First-principles data

α-quartz silicon(IV) oxide (space group P3221) by rigid-ion Morse (force field) -> energy relative to the P41212 structure -58.11 meV/atom
CO2 (carbon dioxide) (space group P6422) by GGA-PBE -> energy relative to the P41212 structure 235.8 meV/atom
gamma-sodium ferrite, started as P212121 by PET-OMat-S (machine-learned potential) (remark: not the ground state) -> energy relative to the P41212 structure 0.00 meV/atom
SnF2 (tin difluoride) (space group Fm-3m) by GGA-PBE -> energy relative to the P41212 structure 86.21 meV/atom
TeO2 (tellurium(IV) oxide) (space group P212121) by PBE+D3(BJ) (remark: doubtful: it includes the strain energy of another functional's geometry) -> energy relative to the P41212 structure 10.70 meV/atom
GeO2 (germanium(IV) oxide) (space group I41/amd) by AM05 (remark: doubtful: it includes the strain energy of another functional's geometry) -> energy relative to the P41212 structure 17.81 meV/atom